Calculated properties

At the r2SCAN level, Rb<sub>2</sub>InSbTe<sub>4</sub> (P2/m, No. 10) (lattice parameters set to Rb<sub>2</sub>YSbTe<sub>4</sub> values) (remark: doubtful) shows a static k value of 40.4.
At the r2SCAN level, ZrRhPtPd (Pmmm, No. 47) shows a λ of 0.316 and an electron mean free path (EMFP) at 300 K of 7.857 nm.
At the HSE06 level, BaInFeF6 (P3m1) (remark: without LO-TO splitting) shows a maximum zone-center phonon frequency (no LO-TO splitting) of 514 1/cm.
According to PBEsol, BAl<sub>4</sub>AsSb<sub>4</sub> (R3m, No. 160) has a DOS near E<sub>F</sub> (about ±0.2 eV) of 0.079 states/eV per atom.
At the PBEsol level, Hf<sub>4</sub>AgGaN<sub>2</sub> (P-6m2, No. 187) shows an electron-phonon resistivity at 300 K of 33.2 μΩ-cm.
At the MACE-MPA-0 (machine-learned potential) level, Rb<sub>4</sub>HgP<sub>2</sub> (R-3m, No. 166) shows a B<sub>0</sub> of 14 GPa.
According to B3LYP, SrGeTeO<sub>6</sub> (P312, No. 149) (lattice parameters set to SrSnTeO<sub>6</sub> values) has a calculated electronic band gap of 4.23 eV.
At the r2SCAN+D3(BJ)-ATM level, thionyl dichloride (P2<sub>1</sub>/m, No. 11) shows a formation energy per atom of -0.71 eV atom⁻¹.
At the PBEsol level, MgZn<sub>3</sub>Se<sub>4</sub> (Pm, No. 6) shows a v<sub>t</sub> (polycrystal) of 2.196 km/s and a θ<sub>D</sub> from elastic constants of 256.7 K.
According to PBEsol, AgZn<sub>3</sub>InSe<sub>5</sub> (P1, No. 1) has a hole effective mass m<sub>h</sub>* harmonically averaged over directions of 0.193 m_0.
According to HSE06, CaZnAg4 (F-43m) (remark: doubtful: it includes the strain energy of another functional's geometry) has a formation energy per atom of -0.10 eV atom⁻¹.
According to HSE06, Ba<sub>2</sub>ZnCu (P4/mmm, No. 123) has a calculated electronic band gap of 0.00 eV.